Calculated properties

## ordered Si₀.₅Ge₀.₅ (space group R3̄m, rhombohedral), under uniaxial strain of -2% in the [112̄0] direction
GFN1-xTB (tight binding) results
strain energy Es: 3.195 meV atom⁻¹
uniaxial stress (tension positive): -2.183 GPa

## CaMgCd2Cl8 (space group P2/m), +1.12% shear strain between [010] and [100]
MACE-MPA-0+D3(BJ) (machine-learned potential) results
strain energy Es: 0.162 meV atom⁻¹
tangential stress: 0.190 GPa

## ordered FeGe₀.₂₅Si₀.₇₅ (space group R3, rhombohedral), under biaxial strain of +2% in the (0001) plane, other dimensions fixed
DFT-PBE results
strain energy Es: 13.10 meV atom⁻¹
average of the two in-plane principal stresses (tension taken as positive): 8.911 GPa

## trigonal Se (space group P3221), -2.25% uniaxial strain along [11-20]
MACE-MPA-0+D3(BJ) (machine-learned potential) results
remark: doubtful: it relaxed to a cell whose proportions differ from the given one's by over 8%
strain energy Es: 0.571 meV atom⁻¹
uniaxial stress (tension positive): -0.276 GPa

## FeCo₂ (space group R3m, rhombohedral), (101̄0)-plane biaxial strain: -1.5%
SevenNet-l3i5 (machine-learned potential) results
strain energy Es: 5.435 meV atom⁻¹
average of the two in-plane principal stresses (tension taken as positive): -4.909 GPa

## Cd5HgS3Se3 (space group Cm), +3% biaxial strain in the (001) plane, other dimensions held
MACE-MPA-0 (machine-learned potential) results
strain energy Es: 14.27 meV atom⁻¹
average of the two in-plane principal stresses (tension taken as positive): 2.527 GPa

## C15b HfNi₅, under +4.5% shear between [110] and [001]
DFT-PBEsol results
strain energy Es: 8.247 meV atom⁻¹
tangential stress: 4.890 GPa

## ordered In₀.₅Ga₀.₅P₀.₅As₀.₅ (space group Pm, monoclinic), under biaxial strain of +3% in the (100) plane, other dimensions fixed
DFT (r2SCAN) results
strain energy Es: 21.62 meV atom⁻¹
average of the two in-plane principal stresses (tension taken as positive): 4.484 GPa

## rubidium hexafluoronickelate(IV) (space group Fm3̄m, cubic), (001)-plane biaxial strain: +3%
DFT-PBEsol results
strain energy Es: 2.028 meV atom⁻¹
average of the two in-plane principal stresses (tension taken as positive): 0.943 GPa

## In3B3P5As (space group P3m1), -1% uniaxial strain along [0001]
MACE-MPA-0 (machine-learned potential) results
strain energy Es: 0.793 meV atom⁻¹
uniaxial stress (tension positive): -1.358 GPa

## Mg2CdZn3O6 (space group Pmmm), +1.6% biaxial strain in the (001) plane, other dimensions held
PET-OMat-S (machine-learned potential) results
strain energy Es: 5.858 meV atom⁻¹
average of the two in-plane principal stresses (tension taken as positive): 5.265 GPa

## strontium titanate (space group Amm2, orthorhombic), under uniaxial strain of +1.5% in the [001] direction
DFT (r2SCAN) results
strain energy Es: 1.890 meV atom⁻¹
uniaxial stress (tension positive): 3.340 GPa

## orthorhombic tridymite (SiO2) (space group C2221), +2% uniaxial strain along [001], other dimensions held
MACE-MPA-0 (machine-learned potential) results
strain energy Es: 1.598 meV atom⁻¹
uniaxial stress (tension positive): 1.520 GPa

## W3Mo5 (space group C2/m), +4.5% shear strain between [001] and [010]
PET-OMAD-S (machine-learned potential) results
strain energy Es: 10.93 meV atom⁻¹
tangential stress: 5.032 GPa

## B₄As₃Sb (space group Cm, monoclinic), (001)-plane biaxial strain: -3%
GFN1-xTB (tight binding) results
strain energy Es: 27.24 meV atom⁻¹
average of the two in-plane principal stresses (tension taken as positive): -11.03 GPa

## Zn5S4Se (space group R3m), -0.5% uniaxial strain along [1-100]
Stillinger-Weber (force field) results
strain energy Es: 0.120 meV atom⁻¹
uniaxial stress (tension positive): -0.336 GPa